Calculated properties

interstitial F in a stack of monoclinic HfO2(010) sandwiched between TiN(001) electrodes, distance to the outermost electrode plane 2.0 Å, interface 1, sheet density 9.4×10¹³ cm⁻² by HSE06 (remark: one site in one model; the defect moves or rebonds away from this site; includes another atom's leaving its site; includes a wider rearrangement of the stack; not checked against measurements) => formation energy with EF at the electrode Fermi level, relative to F2 molecules -5.29 eV